{"compound": "trigonal SrLaAu₂P₂", "space_group": "P3̄m1", "method": "LDA", "density of states within about 0.2 eV of the Fermi energy [states/eV per atom]": 0.371}
{"compound": "trigonal V₅Mo", "space_group": "P3̄m1", "system": "+2.4% biaxial strain in the (0001) plane", "method": "HSE06", "density of states within about 0.2 eV of the Fermi energy [states/eV per atom]": 0.956, "average in-plane stress (tensile positive) [GPa]": 5.285}
{"compound": "MoSi2-type Au₂Al", "system": "-0.5% biaxial strain in the (001) plane", "method": "WC", "density of states within about 0.2 eV of the Fermi energy [states/eV per atom]": 0.234, "average band velocity magnitude at E_F [10⁵ m/s]": 11.61}
{"compound": "orthorhombic Ta₄WMoAg₂", "space_group": "Amm2", "system": "on the lattice of Ta4WMoRu2", "method": "PBEsol", "density of states within about 0.2 eV of the Fermi energy [states/eV per atom]": 0.743}
{"compound": "1T-TaSe2", "space_group": "P-3m1", "system": "-0.8% uniaxial strain along [11-20]", "method": "r2SCAN+D3(BJ)", "density of states within about 0.2 eV of the Fermi energy [states/eV per atom]": 0.500, "average band velocity magnitude at E_F [10⁵ m/s]": 5.392, "strain energy per atom [meV atom⁻¹]": 0.582, "uniaxial stress σ (positive in tension) [GPa]": -1.123}
{"compound": "Pt2Ge", "space_group": "I4/mmm", "method": "HSEsol", "density of states within about 0.2 eV of the Fermi energy [states/eV per atom]": 0.215, "average band velocity magnitude at E_F [10⁵ m/s]": 12.53}
{"compound": "triclinic Ta₈MnMo", "space_group": "P1̄", "method": "r2SCAN", "density of states within about 0.2 eV of the Fermi energy [states/eV per atom]": 0.880}
{"compound": "tetragonal Mg₂AuNi", "space_group": "P4/mmm", "method": "PBEsol", "density of states within about 0.2 eV of the Fermi energy [states/eV per atom]": 0.460, "average band velocity magnitude at E_F [10⁵ m/s]": 6.972, "isotropic shear modulus μ (Hill approximation) [GPa]": 28.76, "Hill-averaged Young's modulus [GPa]": 78.34, "C11 [GPa]": 147.6, "C12 [GPa]": 39.56}